| Crystal | Symmetry | Case | Functional | Remark | Result | measured |
|---|---|---|---|---|---|---|
| Re3Mn3In2C2 | P4mm | - | r2SCAN | not the ground state; doubtful: it includes the strain energy of another functional's geometry | ΔE_f 0.18 eV atom⁻¹ | - |
| β-tin nitride | - | - | PBE | - | modulus of rigidity (Hill average) 34.73 GPa; E_Hill 94.00 GPa; C11 142.7 GPa; C12 96.23 GPa; C13 63.38 GPa; C33 239.8 GPa | Sn3N4 (γ, spinel, Fd-3m): shear modulus 64 GPa (nanoindentation) |
| SnGe | I-4m2 | +3.6% uniaxial deformation along [110], cell otherwise fixed | PET-OMAD-S (machine-learned potential) | - | strain energy 8.315 meV atom⁻¹; axial stress under uniaxial loading (tensile positive) 3.247 GPa | - |
| Ti2P4Te | P-6m2 | - | r2SCAN | - | theoretical energy band gap 0.00 eV | - |
| La5Co3Al2 | I2_13 | - | PBE | - | unit-cell edge length a 9.801 Å | - |
| Si4GeSn3 | R3m | - | PBE | - | cell volume per atom 26.5 A^3/atom | - |
| InAlO3 | R32 | - | PBEsol | - | electron effective mass m* 0.26 mₑ | - |
| Hf2ZrTiO8 | P-4m2 | +0.8% biaxial strain in the (001) plane | LDA | without LO-TO splitting | maximum zone-center phonon frequency (no LO-TO splitting) 667 1/cm | - |
| Cs2AuPCl6 | P4/mmm | - | PBEsol | doubtful: the k-mesh, or the interpolation on it, may be too coarse | density of states within about 0.2 eV of the Fermi energy 0.129 states/eV per atom | - |
| Al6C3O2 | R-3m | - | PBE | - | cell volume per atom 11.8 A^3/atom | - |
| Au2In3Sb | R3m | - | SCAN | - | density of states within about 0.2 eV of the Fermi energy 0.328 states/eV per atom | - |
| TaNbO5 | Pmm2 | +1% [001] uniaxial strain | PBE | - | longest O bond length in the first coordination shell 2.222 Å; avg. transverse strain ε_T -0.356 % | - |
| chromium nitride | I4/mmm | - | PBE+D3(BJ) | - | density of states within about 0.2 eV of the Fermi energy 0.624 states/eV per atom; mean Fermi velocity ⟨v_F⟩ 3.182 10⁵ m/s | - |
| TiCrC | R3m | - | MACE-MPA-0 (machine-learned potential) | - | ΔE_f -0.36 eV atom⁻¹ | - |
| Zn2SSe | P3m1 | - | CHGNet 0.3.0+D3(BJ) (machine-learned potential) | - | cell volume per atom 21.1 A^3/atom | - |
| AgCuZn2 | P4/mmm | +4.5% uniaxial strain along [110] | MACE-MPA-0 (machine-learned potential) | - | strain energy 4.748 meV atom⁻¹; axial stress under uniaxial loading (tensile positive) 2.515 GPa | - |